First-principles data

HSE06+D3(BJ) gives a 2D form of SnAsSe$_{3}$ (P6$_{3}$mc, No. 186) (3-layer slab) a work function Φ of 5.17 eV.
r2SCAN+rVV10 predicts that a (001)-oriented surface of Hf$_{2}$TiC$_{2}$ (hafnium titanium carbide) (C2/m, No. 12) (17.6 Å thick) has a work function Φ of 2.92 eV.
r2SCAN gives the (100) surface of Ni2HfGe2 (I4/mmm) (7.6 Å film) a work function Φ of 4.64 eV.
BEEF-vdW predicts that a (11$\bar{2}$0)-oriented surface of Ba$_{2}$PtSi (barium platinum silicide) (R3m, No. 160) (6.5 Å thick) has a work function Φ of 2.78 eV.
PBEsol gives a sheet of PtTa2Se6 a work function Φ of 5.03 eV.
Experimentally, Ni2Si (Pnma) has a work function of 4.94 eV. LDA predicts that a (100)-oriented surface of Ni$_{2}$Si (nickel silicide) (P4/nmm, No. 129) (15.3 Å thick) has a work function Φ of 5.00 eV.
PBEsol gives a (100)-oriented surface of Ti-Mn-Ga compound TiMn$_{2}$Ga$_{3}$ (Cmmm, No. 65) (5.7 Å thick) (remark: doubtful) a work function Φ of 4.40 eV.
r2SCAN gives a (0001) slab of Y-Ru-Ag compound Y$_{4}$Ru$_{2}$Ag (~8 Å thick, indexed on the ordered crystal's axes, outermost Y replaced by Gd) a work function Φ of 2.55 eV.
vdW-DF3-opt1 gives Bi substituting for Se (next to 1 Sn and 2 Ta) in a sheet of TaSnSSe3 (16.7% Bi) (remark: doubtful) a work function Φ of 5.12 eV.
vdW-DF2 gives a (100)-oriented surface of HfNiSi$_{3}$ (hafnium nickel silicide) (Cmmm, No. 65) (7.7 Å thick) a work function Φ of 4.79 eV.
r2SCAN+rVV10 gives rock-salt YSb(001) surface (Fm$\bar{3}$m, No. 225) (9.2 Å thick) a work function Φ of 3.89 eV.
PBEsol gives a (110)-oriented surface of Ru-Ir compound RuIr (I4$_{1}$/amd, No. 141) (6.7 Å thick) a work function Φ of 4.58 eV.
HSE06 predicts that a (100)-oriented surface of HfTaGe (hafnium tantalum germanide) (I4/mmm, No. 139) (7.7 Å thick) has a work function Φ of 4.29 eV.
TM predicts that a (010) slab of Y-Pt-Ag compound YPtAg (ca. 14 Å thick, in the ordered crystal's own setting) has a work function Φ of 2.68 eV.
vdW-DF-cx predicts that a (001) slab of IrSbAs (~9 Å thick, indexed on the ordered crystal's axes, outermost As replaced by Bi) has a work function Φ of 4.39 eV.
LDA predicts that a (010)-oriented surface of Sc$_{3}$P (scandium phosphide) (Pnma, No. 62) (4.1 Å thick) has a work function Φ of 3.10 eV.
TM predicts that a (100)-oriented surface of Mg-Ir-Zn compound MgIrZn$_{2}$ (I$\bar{4}$m2, No. 119) (5.6 Å thick) has a work function Φ of 4.25 eV.
r2SCAN predicts that a (101) slab of Sr-Ca compound Sr$_{3}$Ca$_{4}$ (thickness ≈ 9 Å, indexed as {710} in the underlying cubic cell) has a work function Φ of 2.73 eV.
PBEsol predicts that the (110) surface of HfAg4Zn5 (P4/mmm) (6.5 Å film) has a work function Φ of 4.44 eV.
HSE06 gives the (111) surface of VCr (Fd-3m) (10.0 Å film) a work function Φ of 4.09 eV.
HSE06 predicts that an yttrium atom occupying a hafnium lattice site in a sheet of HfTeSe$_{4}$ (doped with 25% yttrium) has a work function Φ of 6.08 eV.
HSE06 gives a (100)-oriented surface of Ta-Co compound Ta$_{5}$Co (C2/m, No. 12) (9.6 Å thick) (remark: doubtful) a work function Φ of 4.08 eV.
r2SCAN+rVV10 gives the (100) surface of Nb8Ni (I4/mmm) (14.3 Å film) a work function Φ of 3.75 eV.
v2-sregTM gives a 2D form of VMoSe$_{2}$Te$_{2}$ (Pm, No. 6) (3-layer slab) (remark: doubtful) a work function Φ of 5.56 eV.